crystal, case, theory, remark, lowest harmonic frequency in the band [1/cm], harmonic frequency ω of the band's highest-frequency mode [1/cm]
α-cristobalite SiO2(101) with 4.9 single silanols per nm², "band of the O-H stretch of weakly hydrogen-bonded OH bonded to Si (the higher in wavenumber of 2 such; 2 modes per cell) at the reacting site before the step O-SiMe3* + SiCl4 → O-SiCl3* + SiMe3Cl (earlier: SiMe3(NMe2) binds at O-H and loses NMe2 as HNMe2), 1.6 nm² cell", r2SCAN+rVV10, such values missed their lab check in r2SCAN+rVV10, 3742, 3760